Calculations on the reaction RuOF4(g) + 3 CH3OH(g) → Ru(s) + 2 CF2O(g) + CO2(g) + 6 H2(g) with CCSD(T) with measured sublimation enthalpies yield a ΔrH(298 K) of -2.86 eV.